Simulation summary

Task: estimate the AM05 result for Cd3MgZn2Se5Te (space group Cm) (remark: doubtful: it includes the strain energy of another functional's geometry).
Answer: formation enthalpy -0.63 eV/atom

Task: estimate the WC result for the (010) surface of SrPt2In2 (space group C2/m) (8.8 Å film) (remark: doubtful: it includes the strain energy of another functional's geometry).
Answer: surface energy γ 1.05 J/m^2

Q: What does HSE06 give for the (110) surface plane of tetragonal tin disulfide (SnS2) (space group I-42d) (6.1 Å film)?
A: The surface energy γ is 0.36 J/m^2.

Q: What does r2SCAN+D3(BJ) give for a neutral Mo vacancy defect (next to 5 S and 1 Se) in monoclinic NbMo3S7Se (space group Cm) (24-atom cell, from the pure elements) (remark: doubtful: the cell, or its vacuum, may be too small for this result)?
A: The formation energy is 6.19 eV.

Task: estimate the rVV10 result for cubic HfNi5 (space group F-43m) (remark: doubtful: it includes the strain energy of another functional's geometry).
Answer: formation enthalpy -0.33 eV/atom

Q: What does SOGGA give for a neutral Pt-on-La antisite in La2Pt4Ga3Al (space group P-4m2) (30-atom cell)?
A: The near-Fermi-level density of states (DOS, window half-width ≈ 0.4 eV) is 0.604 states/eV per atom.

Task: estimate the rVV10 result for a neutral Te vacancy defect (site 7 of 7) in trigonal ScGeSb3Te7 (space group P3m1) (36-atom cell) (remark: doubtful).
Answer: total magnetization of the cell 0.206 μ_B and largest on-site spin moment 0.030 μ_B

Task: estimate the PBEsol result for the (010) surface of Zr2Co2Al (space group Immm) (10.4 Å film).
Answer: WF 4.31 eV

Q: What does BEEF-vdW give for a neutral H interstitial in ScTi2Pt9 (space group P4/mmm) (24-atom cell, from the pure elements)?
A: The formation energy is 0.88 eV.

Q: What does r2SCAN give for Sc4RuCu (space group P4/mmm)?
A: The near-Fermi-level density of states (DOS, window half-width ≈ 0.4 eV) is 0.845 states/eV per atom.

Q: What does HSE06 give for triclinic Nb5PdSe8 (space group P1) (close pair)?
A: The near-Fermi-level density of states (DOS, window half-width ≈ 0.4 eV) is 0.335 states/eV per atom.

Task: estimate the r2SCAN+D4 result for the (110) surface of MgCdTe2 (space group Pmc21) (4.0 Å film).
Answer: ionization potential (IP) 5.78 eV